Formula, Symmetry, Functional, Elastic constant C33 [GPa], Elastic constant C44 [GPa], Poisson's ratio (Hill average), Longitudinal speed of sound in a polycrystal [km/s], Transverse speed of sound in a polycrystal [km/s], Elastic Debye temperature [K]
InPt5Ge, No. 123, DFT-HSE06, 289.4, 80.80, 0.343, 4.284, 2.096, 276.7